DFT results

Within DFT-r2SCAN, a neutral Sc monovacancy in scheelite-type VScO4 in I4_1/a, #88 (under scandium-rich conditions) is found to have a unrelaxed formation energy of 15.95 eV and a change of net moment of 1 μB.

Within DFT-r2SCAN, a neutral H vacancy in Zn2(AsO4)(OH) in P-1 (H-rich) is found to have a unrelaxed formation energy of 3.07 eV and a change of net moment of 1 μB.

Within DFT-r2SCAN, a neutral U monovacancy in monoclinic Cu2UO10P2 in C2/m, #12 (under uranium-rich conditions) is found to have a unrelaxed formation energy of 23.23 eV and a change of net moment of 0.0 μB.

A neutral Si vacancy in Ti4GeSi7 in P-1 (site 2i at 0.17 0.62 0.78, Si-rich) was studied in DFT-r2SCAN, where its unrelaxed formation energy equals 1.15 eV and its change of net moment equals 0.0 μB.